Computed values

gas-phase silylation Ru(EtCp)(dmpd) + SiH4 → Ru(SiH3)(dmpd) + EtCpH, EtCpH: 1-ethylcyclopentadiene, dmpd: 2,4-dimethylpentadienyl by ωB97M-V//ωB97X-D3(BJ) (remark: not checked against measurements) => reaction enthalpy at 298 K 269.8 kJ/mol, Gibbs energy of reaction at 100 °C and 1 bar 244.3 kJ/mol, Gibbs energy of reaction at 200 °C and 1 bar 237.6 kJ/mol, Gibbs energy of reaction at 300 °C and 1 bar 230.9 kJ/mol, Gibbs energy of reaction at 400 °C and 1 bar 224.2 kJ/mol
the gas-phase reaction RuCp(dmpd) + H2 → RuCpH + Hdmpd, dmpd: 2,4-dimethylpentadienyl by PBE0-D3(BJ) (remark: not checked against measurements) => reaction enthalpy at 298 K 274.9 kJ/mol, reaction entropy at 298 K and 1 bar 106 J/(mol K)
the gas-phase reaction CH2CHNH2 → CH2CH + NH2 by CCSD(T)//PBE0-D3(BJ) (remark: not checked against measurements) => reaction enthalpy at 298 K 421.5 kJ/mol
gas-phase reaction Ni(dmap)2 + HF → NiF(dmap) + Hdmap, dmap: 1-dimethylamino-2-propoxo by r2SCAN-D4//PBE0-D3(BJ) (remark: not checked against measurements; a ground state's spin is unsure) => reaction enthalpy at 298 K 59.6 kJ/mol